Nb in #229, under [100] uniaxial tensile stress; r²SCAN (remark: past the first instability in r2SCAN); [010] lateral strain at a longitudinal tensile strain of 5%: -1.6 %
CdSe in #216, under [110] uniaxial tensile stress; r²SCAN; transverse strain perpendicular to the loading direction and to [001] at 1% tensile strain: 0.0 %; transverse strain perpendicular to the loading direction and to [001] at 2.5% tensile strain: 0.1 %; transverse strain perpendicular to the loading direction and to [001] at 5% tensile strain: 0.3 %; transverse strain perpendicular to the loading direction and to [001] at 7.5% tensile strain: 0.5 %; transverse strain perpendicular to the loading direction and to [001] at 10% tensile strain: 0.9 %; transverse strain perpendicular to the loading direction and to [001] at 12.5% tensile strain: 1.3 %
InAs in #216, under [111] uniaxial compressive stress; r²SCAN; transverse strain ε⊥ orthogonal to [1-10] and the load under an applied compressive strain of 0.8%: 0.2 %; transverse strain ε⊥ orthogonal to [1-10] and the load under an applied compressive strain of 2%: 0.5 %; transverse strain ε⊥ orthogonal to [1-10] and the load under an applied compressive strain of 4%: 1.0 %; transverse strain ε⊥ orthogonal to [1-10] and the load under an applied compressive strain of 6%: 1.5 %; transverse strain ε⊥ orthogonal to [1-10] and the load under an applied compressive strain of 8%: 2.1 %; transverse strain ε⊥ orthogonal to [1-10] and the load under an applied compressive strain of 10%: 2.7 %
Ti2AlN in #194, MAX phase, [10-10] uniaxial tension, transverse stresses relaxed; r²SCAN; [-12-10] lateral strain at a longitudinal tensile strain of 30%: -2.8 %
GaAs in F-43m, ordered alloy with Mn on 1 of 8 Ga sites, neutral Ga7MnAs8 cell of symmetry F-43m, in tension along [111], other stresses relaxed; r²SCAN; [1-10] lateral strain at a longitudinal tensile strain of 1%: -0.2 %; [1-10] lateral strain at a longitudinal tensile strain of 2.5%: -0.6 %; [1-10] lateral strain at a longitudinal tensile strain of 5%: -1.1 %; [1-10] lateral strain at a longitudinal tensile strain of 7.5%: -1.5 %; [1-10] lateral strain at a longitudinal tensile strain of 10%: -1.8 %; [1-10] lateral strain at a longitudinal tensile strain of 12.5%: -2.1 %
Ag3Sn in #59, D0ₐ-type (b < c < a), uniaxial tensile stress along [001]; r²SCAN (remark: past the first instability in r2SCAN); [100] lateral strain at a longitudinal tensile strain of 17.5%: -3.5 %; [100] lateral strain at a longitudinal tensile strain of 20%: -3.7 %; [100] lateral strain at a longitudinal tensile strain of 22.5%: -4.1 %; [100] lateral strain at a longitudinal tensile strain of 25%: -4.4 %; [100] lateral strain at a longitudinal tensile strain of 27.5%: -4.6 %
WC in #187, WC structure, under uniaxial compressive stress along [0001]; r²SCAN; lateral strain in the [2-1-10] direction at 12% axial compression: 2.9 %; lateral strain in the [2-1-10] direction at 14% axial compression: 3.6 %; lateral strain in the [2-1-10] direction at 16% axial compression: 4.5 %; lateral strain in the [2-1-10] direction at 18% axial compression: 5.9 %; lateral strain in the [2-1-10] direction at 19% axial compression: 7.2 %; lateral strain in the [2-1-10] direction at 20% axial compression: 8.6 %
ZnO in P63mc, wurtzite structure, in tension along [10-11], other stresses relaxed; r²SCAN; transverse strain perpendicular to the loading direction and to [-12-10] at 1% tensile strain: -0.4 %; transverse strain perpendicular to the loading direction and to [-12-10] at 2.5% tensile strain: -1.1 %; transverse strain perpendicular to the loading direction and to [-12-10] at 5% tensile strain: -2.2 %; transverse strain perpendicular to the loading direction and to [-12-10] at 7.5% tensile strain: -3.4 %; transverse strain perpendicular to the loading direction and to [-12-10] at 10% tensile strain: -4.7 %; transverse strain perpendicular to the loading direction and to [-12-10] at 12.5% tensile strain: -6.1 %
BaZrO3 in #221, cubic perovskite, uniaxial tension along [100], lateral stresses relaxed; r²SCAN (remark: past the first instability in r2SCAN); [010] lateral strain at a longitudinal tensile strain of 5%: -1.0 %; [010] lateral strain at a longitudinal tensile strain of 7.5%: -1.4 %; [010] lateral strain at a longitudinal tensile strain of 10%: -1.8 %; [010] lateral strain at a longitudinal tensile strain of 12.5%: -2.1 %; [010] lateral strain at a longitudinal tensile strain of 15%: -2.4 %; [010] lateral strain at a longitudinal tensile strain of 17.5%: -2.7 %
Ru in #194, ordered alloy with Si substituting for 1 of 16 Ru atoms, P-6m2 Ru15Si cell, zero net charge, [0001] tensile loading, transverse and shear stresses relaxed; r²SCAN (remark: run without spin, though a magnetic state lies lower at the highest stress); transverse strain perpendicular to the loading direction and to [2-1-10] at 1% tensile strain: -0.3 %; transverse strain perpendicular to the loading direction and to [2-1-10] at 2.5% tensile strain: -0.6 %; transverse strain perpendicular to the loading direction and to [2-1-10] at 5% tensile strain: -1.1 %; transverse strain perpendicular to the loading direction and to [2-1-10] at 7.5% tensile strain: -1.6 %; transverse strain perpendicular to the loading direction and to [2-1-10] at 8.8% tensile strain: -1.8 %; transverse strain perpendicular to the loading direction and to [2-1-10] at 10% tensile strain: -2.0 %
CuI in F-43m, in tension along [100], other stresses relaxed; r²SCAN; [010] lateral strain at a longitudinal tensile strain of 1%: -0.4 %; [010] lateral strain at a longitudinal tensile strain of 2.5%: -1.0 %; [010] lateral strain at a longitudinal tensile strain of 5%: -1.9 %; [010] lateral strain at a longitudinal tensile strain of 7.5%: -2.8 %; [010] lateral strain at a longitudinal tensile strain of 10%: -3.6 %; [010] lateral strain at a longitudinal tensile strain of 12.5%: -4.4 %
NiSi2 in #225, fluorite structure, uniaxial tension along [111], all other stress components relaxed; r²SCAN; [1-10] lateral strain at a longitudinal tensile strain of 1%: -0.2 %; [1-10] lateral strain at a longitudinal tensile strain of 2.5%: -0.6 %; [1-10] lateral strain at a longitudinal tensile strain of 5%: -1.3 %; [1-10] lateral strain at a longitudinal tensile strain of 7.5%: -2.0 %; [1-10] lateral strain at a longitudinal tensile strain of 10%: -2.5 %; [1-10] lateral strain at a longitudinal tensile strain of 12.5%: -3.0 %